With GGA-PBEsol, we obtain for Nb2Hf3N5 in R-3m, no. 166 a density of states within about 0.2 eV of the Fermi level of 0.347 states/eV per atom.

With GGA-PBE, we obtain for SnGeSiS6 in Cc (at 2 GPa) (remark: doubtful) a hole mass (harmonic mean over directions) of 1.069 m_e.